Computed values

GAM gives CuB₂SiO₆ (space group R3̄) a net spin moment of 0.10 μB per atom.
r2SCAN meta-GGA gives SrWNiAs2 (space group I-4m2) a compression modulus of 80 GPa.
DFT (PBEsol) gives InScGe<sub>2</sub>O<sub>7</sub> (space group C2, monoclinic) a lowest zone-centre optic mode frequency (negative when imaginary) of 30.94 cm⁻¹.
In experiments on InGaZnO4 (amorphous), the density is 5.9 g/cm³ (film, X-ray reflectivity). HSE06 hybrid DFT gives InGaZnO<sub>4</sub> (space group R3m, rhombohedral) ((10-10)-plane biaxial strain: +0.5%) a c-axis length of 25.98 angstrom, a mass density of 6.325 g/cm3, a mean distance to the closest neighbouring atom of 1.990 angstrom, a smallest first-neighbour distance of oxygen of 1.911 angstrom, a longest O bond length in the first coordination shell of 2.197 angstrom and a (10-10) out-of-plane strain of -0.511 %.
SevenNet-l3i5 (machine-learned potential) predicts that Fe<sub>3</sub>Co<sub>4</sub>Sn<sub>2</sub> (space group P-3m1, trigonal) (remark: without LO-TO splitting) has a highest optical phonon frequency at Γ of 212 cm⁻¹.
PBEsol+D3(BJ) predicts that MgCd<sub>3</sub>SSe<sub>3</sub> (space group P3m1, trigonal) has a calculated E<sub>gap</sub> of 0.90 eV.
PBEsol+SOC gives LaCrH<sub>6</sub> (space group R-3m, rhombohedral) a largest local spin magnetic moment μ<sub>spin</sub> of 2.705 μ_B and a magnitude of the largest atomic orbital magnetic moment of 0.018 μ_B.
DFT (PBEsol) predicts that Ga<sub>2</sub>AlAs<sub>3</sub> (space group I-4m2, tetragonal) has an average volume per atom of 22.8 Å³ per atom.